Calculated properties

Crystal	Symmetry	Case	Method	Result
Gd3BiO7	P-1, triclinic	(010)-oriented surface, top layer 3 O, then Gd and, on the other side, top layer O, then O and 2 O	r2SCAN	mean surface energy 1.00 J/m²; filled surface states above valence top 0.25 eV; empty surface states below conduction bottom 0.87 eV; mean tensile surface stress averaged over directions 1.8 N/m
Ba4Zr3TiO12	P4/mmm, tetragonal	(101)-oriented surface, top layer a half-occupied layer of BaO, then ZrO2 and BaO and, on the other side, top layer a half-occupied layer of BaO, then ZrO2, BaO and TiO2	r2SCAN	mean surface energy 1.19 J/m²; mean tensile surface stress averaged over directions 0.7 N/m
Eu8In3	P-1, triclinic	(010)-oriented surface, top layer In, then 2 Eu and, on the other side, top layer Eu, then Eu2In	r2SCAN	mean surface energy 0.67 J/m²; mean tensile surface stress averaged over directions 0.3 N/m
Pd2US4	I4_1/a, tetragonal	(101)-oriented surface, top layer S, then S and US and, on the other side, top layer S, then 3 Pd	r2SCAN	mean surface energy 0.91 J/m²; empty surface states below conduction bottom 0.33 eV; mean tensile surface stress averaged over directions 1.2 N/m
ZrCo2Si2	I4/mmm, tetragonal	(001)-oriented surface, top layer Zr, then Si and, on the other side, top layer Si, then 2 Co	r2SCAN	mean surface energy 2.35 J/m²; mean tensile surface stress averaged over directions -0.6 N/m
Sc6Ru5Si	Cmmm	(001) surface, ending in Ru2Si over 3 Sc and, on the other side, ending in 3 Sc over 3 Ru	r2SCAN	mean surface energy 2.07 J/m²; mean tensile surface stress averaged over directions 1.8 N/m
LuPt2Si2	P4/nmm, tetragonal	(001)-oriented surface, top layer Lu, then Pt and, on the other side, top layer Si, then 2 Pt	r2SCAN	mean surface energy 1.76 J/m²; mean tensile surface stress averaged over directions 0.1 N/m
layered perovskite Li2La2Ti3O10	-	(101)-oriented surface, top layer Li, then O and, on the other side, top layer O, then La	r2SCAN	mean surface energy 1.11 J/m²; filled surface states above valence top 0.55 eV; mean tensile surface stress averaged over directions 1.0 N/m
SrZrGe2O7	C2, monoclinic	(130)-oriented surface, top layer O, then O and O and, on the other side, top layer O, then O and GeO	r2SCAN	mean surface energy 1.24 J/m²; mean tensile surface stress averaged over directions 1.1 N/m
La2Y3Pd2	C2/m, monoclinic	(20-1)-oriented surface, top layer La, then La and, on the other side, top layer Y, then Pd	r2SCAN	mean surface energy 0.90 J/m²; mean tensile surface stress averaged over directions 0.4 N/m
Ba2MnPd3Sb4	P-4m2, tetragonal	(001)-oriented surface, top layer a half-occupied layer of Ba, then Sb and, on the other side, top layer a half-occupied layer of Ba, then Pd	r2SCAN+rVV10	mean surface energy 1.06 J/m²; mean tensile surface stress averaged over directions -0.2 N/m
ScHf2Fe3	P4/mmm	(001) surface, ending in Sc over Fe and, on the other side, ending in Fe over Hf	r2SCAN	mean surface energy 2.37 J/m²; mean tensile surface stress averaged over directions 0.7 N/m
τ7-Fe2Al3Si3	-	(001)-oriented surface, top layer a half-occupied layer of Si, then Si and, on the other side, top layer a half-occupied layer of Si, then 2 Al	r2SCAN	mean surface energy 1.84 J/m²; mean tensile surface stress averaged over directions 2.0 N/m
Ca2Rh5B4	Fmmm, orthorhombic	(111)-oriented surface, top layer Rh, then Ca and, on the other side, top layer Ca, then B	r2SCAN	mean surface energy 1.95 J/m²; mean tensile surface stress averaged over directions 1.3 N/m
fluorite-type PtSn2	Fm-3m, cubic	(100)-oriented surface, top layer 2 Sn, then Pt and, on the other side, top layer Pt, then 2 Sn	r2SCAN	mean surface energy 0.92 J/m²; mean tensile surface stress averaged over directions -0.2 N/m
Ga2VO4	Imma, orthorhombic	(101)-oriented surface, top layer V, then Ga and, on the other side, top layer Ga, then 4 O	r2SCAN	mean surface energy 1.20 J/m²; mean tensile surface stress averaged over directions 1.2 N/m
TiVInC	P-3m1, trigonal	(0001)-oriented surface, top layer In, then V and, on the other side, top layer Ti, then C	r2SCAN	mean surface energy 1.82 J/m²; mean tensile surface stress averaged over directions 1.7 N/m
Tm6Ni2Ga	Immm, orthorhombic	(011)-oriented surface, top layer Ga, then Tm and, on the other side, top layer Tm, then Ni and 2 Tm	r2SCAN	mean surface energy 1.30 J/m²; mean tensile surface stress averaged over directions 0.9 N/m
AgCuHgSnS4	I-4, tetragonal	(101)-oriented surface, top layer S, then Cu and, on the other side, top layer Hg, then S	r2SCAN	mean surface energy 0.47 J/m²; mean tensile surface stress averaged over directions 0.2 N/m
melilite-type Na2LiBe2F7	-	(100)-oriented surface, top layer LiF, then F and, on the other side, top layer F, then BeF	r2SCAN	mean surface energy 0.54 J/m²; filled surface states above valence top 0.68 eV; empty surface states below conduction bottom 0.18 eV; mean tensile surface stress averaged over directions -0.3 N/m
Er2Mo2C3	C2/m	(100) surface, ending in Er over Mo and, on the other side, ending in C over Er	r2SCAN	mean surface energy 2.51 J/m²; mean tensile surface stress averaged over directions -0.1 N/m
NiGaV3Se8	R3m, rhombohedral	(0001)-oriented surface, top layer Ni, then 3 Se and, on the other side, top layer Ga, then Se	r2SCAN	mean surface energy 0.35 J/m²; mean tensile surface stress averaged over directions 0.0 N/m
La2Zn2SbAsO2	P4mm, tetragonal	(001)-oriented surface, top layer a half-occupied layer of Sb, then 2 Zn and, on the other side, top layer a half-occupied layer of Sb, then La	r2SCAN	mean surface energy 1.11 J/m²; mean tensile surface stress averaged over directions 1.4 N/m
Sr3Nb4O12	Im-3	(211) surface, ending in O (out of SrNb2O2) over O (out of 3 O) and O and, on the other side, ending in 2 O (out of 3 O) over SrNb2O (out of SrNb2O2) and 3 O	r2SCAN	mean surface energy 1.46 J/m²; mean tensile surface stress averaged over directions 0.4 N/m
CaFe2As2	I4/mmm, tetragonal	(001)-oriented surface, top layer Ca, then As and, on the other side, top layer As, then 2 Fe	r2SCAN	mean surface energy 0.99 J/m²; mean tensile surface stress averaged over directions 0.1 N/m
Sr3Ta4O12	Im-3, cubic	(310)-oriented surface, top layer SrTa2O2, then 2 O and, on the other side, top layer 2 O, then 2 O and Sr2Ta2O2	r2SCAN	mean surface energy 1.28 J/m²; mean tensile surface stress averaged over directions 2.3 N/m
GdRu2Al10	Cmcm	(111) surface, ending in 2 Al over 2 Al and GdAl and, on the other side, ending in 2 Al over Al	r2SCAN	mean surface energy 1.73 J/m²; mean tensile surface stress averaged over directions 1.3 N/m
Cd4TeSeS2	I-42m	(001) surface, ending in half a plane of Cd over 2 S and, on the other side, ending in half a plane of Cd over TeSe	r2SCAN+rVV10	mean surface energy 0.58 J/m²; mean tensile surface stress averaged over directions 0.0 N/m
SrPt3Al2	P6/mmm, hexagonal	(10-10)-oriented surface, top layer SrPt, then Al and, on the other side, top layer Al, then 2 Pt	r2SCAN	mean surface energy 1.51 J/m²; mean tensile surface stress averaged over directions 1.7 N/m
PbZr3O8	I-42m, tetragonal	(112)-oriented surface, top layer 2 O, then 2 O and PbZr3 and, on the other side, top layer 2 O, then O	r2SCAN	mean surface energy 1.15 J/m²; filled surface states above valence top 0.36 eV; empty surface states below conduction bottom 0.66 eV; mean tensile surface stress averaged over directions 4.3 N/m
antiperovskite Co3ZnC	-	(110)-oriented surface, top layer CoZnC, then 2 Co and, on the other side, top layer 2 Co, then CoZnC	r2SCAN	mean surface energy 2.29 J/m²; mean tensile surface stress averaged over directions 1.5 N/m
Ca6ZrSe8	Fm-3m, cubic	(100)-oriented surface, top layer Ca2ZrSe4, then Se and, on the other side, top layer Se, then Ca4Se2	r2SCAN+rVV10	mean surface energy 0.54 J/m²; mean tensile surface stress averaged over directions 0.7 N/m